According to r2SCAN, the (001) surface of La2I5 (space group P21/m) (14.7 Å film) has a surface energy of 0.09 J/m2.
At the rev-vdW-DF2 level, kermesite (Sb2OS2) (space group P-1) shows a mean electron mass of 0.37 m_e.
At the HSE06+D3(BJ) level, a sheet of Nb2Sn3S7Se3 (space group Cm) (1 layer) shows a calculated band gap of 0.43 eV.
According to PBEsol, a (101) surface slab of SmVO₄ (samarium vanadate) (film thickness ~9 Å) has a net moment of 0.83 μB/atom.
According to HSE06, Cd2 Mg1 S1 Te2(112̄0) surface (space group #156) (11.0 Å thick film) has an electron affinity of 3.73 eV.
At the HSE06 level, Al1 As2 S8 Sc1 (space group #81) (remark: doubtful) shows a hole mass (harmonic mean over directions) of 2.289 m_e.
At the HSE06 level, gallium incorporated on the platinum sublattice (6-fold site) in La-Pt-Ni compound LaPt₄Ni (space group #162) (site fraction 1/24) shows a density of states within about 0.4 eV of the Fermi level of 0.523 states/eV per atom.
According to PBEsol, the (110) surface of K2MnHgCl6 (space group P-1) (14.4 Å film) (remark: not the ground state) has a largest spin moment on one atom of 4.220 μB.
According to LDA (VWN), Pb2 S3 Sn2 Te1 (space group #123) (remark: doubtful: it includes the strain energy of another functional's geometry) has an energy of mixing from PbSnS2 and PbSnTe2 in the P4/mmm structure of 83.05 meV/atom.
At the r2SCAN level, the (010) surface of Bi5Sb7 (space group Cm) (13.2 Å film) (remark: doubtful: the cells may differ in a second way, such as a distortion that only some of them made, so their differences needn't come from the stated change) shows an electron affinity of 4.28 eV.
According to r2SCAN, the neutral carbon interstitial in lanthanum iridium palladium telluride La₄IrPdTe₂ (space group #10) (32-atom supercell, elemental reference states) has a defect formation energy of 1.42 eV.
According to PBEsol, a (010)-oriented surface of Mn-Fe-Co compound MnFe₂Co₃ (space group #65) (12.0 Å thick film) has a surface energy of 2.63 J/m2.